Computed values

crystal & symmetry & case & functional & remark & result \\
\hline
In$_7$Sn$_2$ & #162 & +1.6% biaxial strain in the (11-20) plane, other dimensions held & r2SCAN+SOC & - & ΔE vs. the undeformed cell 3.805 meV/atom; ⟨σ$_∥$⟩ (tension positive) 1.449 GPa \\
Ba2Sr2P2O & I4/mmm & -1% biaxial strain in the (001) plane & PBEsol & - & ΔE vs. the undeformed cell 2.145 meV/atom; ⟨σ$_∥$⟩ (tension positive) -1.274 GPa \\
LiCd2GaS4 & I-42m & +1.5% biaxial strain in the (001) plane & LDA & - & ΔE vs. the undeformed cell 1.311 meV/atom; ⟨σ$_∥$⟩ (tension positive) 0.689 GPa \\
O$_6$Ru$_2$Sr & #162 & -1.5% biaxial strain in the (0001) plane & PET-MAD-S 1.6+D3(BJ) (machine-learned potential) & - & ΔE vs. the undeformed cell 4.664 meV/atom; ⟨σ$_∥$⟩ (tension positive) -3.772 GPa \\
CaF$_6$Pd & #225 & +3% biaxial strain in the (111) plane & r²SCAN & - & ΔE vs. the undeformed cell 4.116 meV/atom; ⟨σ$_∥$⟩ (tension positive) 1.256 GPa \\
gallium(III) nitride & #160 & +1.6% biaxial strain in the (0001) plane & r²SCAN & - & ΔE vs. the undeformed cell 8.043 meV/atom; ⟨σ$_∥$⟩ (tension positive) 6.897 GPa \\
GeN$_8$Si$_5$ & #216 & +1.6% uniaxial strain along [111] & r²SCAN & - & ΔE vs. the undeformed cell 4.926 meV/atom; uniaxial normal stress (compression negative) 11.52 GPa \\
Al$_4$NP$_2$Sb & #115 & -0.8% biaxial strain in the (110) plane & r²SCAN & - & ΔE vs. the undeformed cell 1.217 meV/atom; ⟨σ$_∥$⟩ (tension positive) -1.284 GPa \\
zinc-blende BP & F-43m & +1% uniaxial strain along [110] & GFN1-xTB (tight binding) & - & ΔE vs. the undeformed cell 1.208 meV/atom; uniaxial normal stress (compression negative) 3.202 GPa \\
zinc-blende cadmium telluride & #216 & +2% uniaxial strain along [001] & MS2 & - & ΔE vs. the undeformed cell 1.064 meV/atom; uniaxial normal stress (compression negative) 0.506 GPa \\
CSi$_7$ & #25 & +2.4% uniaxial strain along [010], other dimensions held & LDA & - & ΔE vs. the undeformed cell 6.138 meV/atom; uniaxial normal stress (compression negative) 4.814 GPa \\
MgN$_2$Zr & #166 & -3% biaxial strain in the (0001) plane & r²SCAN & - & ΔE vs. the undeformed cell 36.58 meV/atom; ⟨σ$_∥$⟩ (tension positive) -17.66 GPa \\
CuLiNaPS$_4$ & #82 & +1.6% biaxial strain in the (001) plane & PBEsol & - & ΔE vs. the undeformed cell 1.169 meV/atom; ⟨σ$_∥$⟩ (tension positive) 0.608 GPa \\
Br$_6$MgSn & #148 & +1.5% biaxial strain in the (0001) plane & PBEsol & - & ΔE vs. the undeformed cell 1.265 meV/atom; ⟨σ$_∥$⟩ (tension positive) 0.456 GPa \\
Hf2S & P63/mmc & -0.75% biaxial strain in the (0001) plane & HSE06 & - & ΔE vs. the undeformed cell 1.761 meV/atom; ⟨σ$_∥$⟩ (tension positive) -1.980 GPa \\
Sr4HfPbO8 & P2/m & +6.75% shear strain between [001] and [010] & MS-B86bl & - & ΔE vs. the undeformed cell 13.16 meV/atom; τ$_{shear}$ 3.962 GPa \\
wurtzite cadmium(II) sulfide & - & +1% uniaxial strain along [11-20] & Stillinger-Weber (force field) & - & ΔE vs. the undeformed cell 0.802 meV/atom; uniaxial normal stress (compression negative) 1.030 GPa \\
Li$_2$MgN$_2$Zn & #160 & +4.5% shear strain between [11-20] and [1-100] & r2SCAN+D4 & - & ΔE vs. the undeformed cell 5.788 meV/atom; τ$_{shear}$ 4.210 GPa \\
NNbO$_2$Sr & #108 & -1% uniaxial strain along [110] & SevenNet-l3i5+D3(BJ) (machine-learned potential) & - & ΔE vs. the undeformed cell 0.868 meV/atom; uniaxial normal stress (compression negative) -2.041 GPa \\
wurtzite beryllia & #186 & -1% uniaxial strain along [1-100] & CHGNet 0.3.0 (machine-learned potential) & - & ΔE vs. the undeformed cell 0.477 meV/atom; uniaxial normal stress (compression negative) -2.175 GPa \\
CuH$_6$IrK$_2$ & #164 & +1% biaxial strain in the (0001) plane, other dimensions held & vdW-DF-cx & - & ΔE vs. the undeformed cell 0.479 meV/atom; ⟨σ$_∥$⟩ (tension positive) 0.556 GPa \\
InS$_4$Sb & #10 & -0.5% uniaxial strain along [010] & MACE-MPA-0+D3(BJ) (machine-learned potential) & doubtful: it relaxed to a cell whose proportions differ from the given one's by over 8% & ΔE vs. the undeformed cell 0.166 meV/atom; uniaxial normal stress (compression negative) -0.496 GPa \\
SSeZn$_2$ & #156 & -0.5% biaxial strain in the (0001) plane & r²SCAN & - & ΔE vs. the undeformed cell 0.615 meV/atom; ⟨σ$_∥$⟩ (tension positive) -0.771 GPa \\
A15 V3Ga & Pm-3n & +5.4% shear strain between [110] and [001] & PET-MAD-S 1.6 (machine-learned potential) & - & ΔE vs. the undeformed cell 5.096 meV/atom; τ$_{shear}$ 2.257 GPa \\
Ag$_2$BaS$_4$Sn & #23 & -3.6% uniaxial strain along [010] & r²SCAN & - & ΔE vs. the undeformed cell 3.187 meV/atom; uniaxial normal stress (compression negative) -1.136 GPa \\
aluminum antimonide & #216 & +2.4% biaxial strain in the (110) plane & LDA & - & ΔE vs. the undeformed cell 11.37 meV/atom; ⟨σ$_∥$⟩ (tension positive) 2.634 GPa \\
Ga$_2$InP$_3$ & #156 & +1.6% biaxial strain in the (0001) plane, other dimensions held & r²SCAN & - & ΔE vs. the undeformed cell 6.527 meV/atom; ⟨σ$_∥$⟩ (tension positive) 2.922 GPa \\
AlCdSbSe & #160 & -1% biaxial strain in the (0001) plane & PBEsol & - & ΔE vs. the undeformed cell 1.810 meV/atom; ⟨σ$_∥$⟩ (tension positive) -1.028 GPa \\
AgSn$_2$ & #225 & +1.6% biaxial strain in the (111) plane & r2SCAN+SOC & doubtful & ΔE vs. the undeformed cell -0.920 meV/atom \\
CaO$_6$Pb$_2$Pt & #65 & +3% uniaxial strain along [100] & r²SCAN & - & ΔE vs. the undeformed cell 6.869 meV/atom; uniaxial normal stress (compression negative) 5.182 GPa \\
3R-MoS2 & R3m & +3% uniaxial strain along [11-20], other dimensions held & BEEF-vdW & - & ΔE vs. the undeformed cell 9.485 meV/atom; uniaxial normal stress (compression negative) 5.251 GPa \\
delafossite CuO$_2$Y & #166 & -1% uniaxial strain along [11-20] & r2SCAN+D3(BJ) & - & ΔE vs. the undeformed cell 0.736 meV/atom; uniaxial normal stress (compression negative) -1.558 GPa \\